DFT results

PET-OMat-S (machine-learned potential) run on V3CrAl5 (Imm2) finished: shear modulus (Hill average) = 48.48 GPa, Young's modulus (Hill average) = 128.1 GPa, highest zone-centre vibration of the computed cell = 368.8 cm⁻¹, Poisson's ratio (Hill average) = 0.321, longitudinal speed of sound in a polycrystal = 6.472 km/s, transverse speed of sound in a polycrystal = 3.321 km/s
HSE06 run on Lu2O2Se(11-20) surface (P-3m1, #164), film thickness 3.7 Å finished: calculated smallest direct gap = 3.147 eV
r2SCAN run on Al2O6Sr3(1 0 1) surface (I4/mmm, #139), film thickness 7.4 Å finished: ionization potential = 4.74 eV
r2SCAN run on Ta3NbV2C6 (P3m1), Mn substituting for V (site 2 of 2), 1 in 8 (remark: doubtful: the cells may differ in a second way, such as a distortion that only some of them made, so their differences needn't come from the stated change) finished: density of states within about 0.4 eV of the Fermi level = 0.375 states/eV per atom
LDA run on CaScAu4Al2 (R-3m), neutral Sc-on-Ca antisite, 32-atom cell finished: density of states within about 0.4 eV of the Fermi level = 0.416 states/eV per atom
PET-OMat-S (machine-learned potential) run on AlFeRu2 (P4/mmm, #123), neutral antisite Fe on the Al sublattice, supercell size: 32 atoms, reference: pure elements finished: formation energy = 1.80 eV
MS1 run on Nb8Mo6IrRu (Fmmm) finished: density of states within about 0.4 eV of the Fermi level = 0.576 states/eV per atom
HSE06 run on P2SiZn (Fdd2, #43) finished: calculated band gap = 2.03 eV [lab value: P2SiZn (chalcopyrite, I-42d): band gap 2.1 eV]
HSE06 run on IrLa3(1 0 0) surface (Pnma, #62), film thickness 3.7 Å finished: calculated band gap = 0.00 eV
LAK run on BCrZr (P4/nmm, #129), neutral Zr vacancy defect, supercell of 24 atoms finished: density of states within about 0.4 eV of the Fermi level = 0.594 states/eV per atom, largest spin moment on one atom = 0.000 μB
PET-MAD-S 1.6 (machine-learned potential) run on Al4GaNP4 (Imm2, #44) finished: longitudinal speed of sound in a polycrystal = 7.595 km/s, transverse speed of sound in a polycrystal = 4.428 km/s, elastic Debye temperature = 555.5 K
HSE06 run on SrPd2ZnAl (I-4m2), (100) surface, 4.2 Å film finished: work function = 3.39 eV
PET-OMat-S (machine-learned potential) run on MoNb2Si2 (P4/mbm, #127) finished: formation energy = -0.55 eV/atom
PBEsol+DMFT run on eta-Mn3N2 (I4/mmm, #139), Pt-for-Mn substitution (5-fold site), site fraction 1/24 finished: largest lasting moment of a d shell in the paramagnet = 4.456 μB, largest instantaneous moment of a d shell = 4.522 μB
HSE06 run on stannite-type CdCu2S4Sn finished: calculated gap between filled and empty levels = 1.013 eV
r2SCAN run on Mg3CdO4 (Pmn21), Cu substituting for Cd, 1 in 4 finished: lattice constant a = 6.689 Å, lattice constant b = 5.786 Å, lattice constant c = 5.180 Å, mean distance from the doped site to its 4 nearest neighbours = 2.014 Å, change in volume per atom = -2.136 %
r2SCAN+rVV10 run on CoRh(1 1 0) surface (I4_1/amd, #141), film thickness 7.7 Å finished: density of states within about 0.2 eV of the Fermi level = 0.895 states/eV per atom, spin polarisation near the Fermi level = -56.96 %, largest spin moment on one atom = 2.288 μB
r2SCAN+rVV10 run on F8NiY2 (C2/m, #12) finished: volume = 12.8 Å³/atom
HSE06 run on NbTiZn2 (P4/mmm, #123), neutral Nb vacancy defect, supercell of 32 atoms finished: density of states within about 0.4 eV of the Fermi level = 0.508 states/eV per atom
r2SCAN+rVV10 run on PtW (Amm2, #38), Ir-for-Pt substitution (next to 4 Pt and 8 W), site fraction 1/18 finished: density of states within about 0.4 eV of the Fermi level = 0.544 states/eV per atom
HSE12 run on O6SrTa3 (R3m, #160), W-for-Ta substitution, site fraction 1/15 (remark: doubtful: the cell isn't fully relaxed) finished: density of states within about 0.4 eV of the Fermi level = 0.206 states/eV per atom
HSE06 run on Cl6GeKV(11-20) surface (P312, #149), film thickness 6.5 Å finished: surface energy = 0.04 J/m2
r2SCAN run on CuSbSn(11-20) surface (P3m1, #156), film thickness 6.1 Å (remark: doubtful) finished: density of states within about 0.2 eV of the Fermi level = 0.348 states/eV per atom
HSE06 run on Pt3Si (Pnma, #62), Ga-for-Si substitution, site fraction 1/8 finished: density of states within about 0.4 eV of the Fermi level = 0.215 states/eV per atom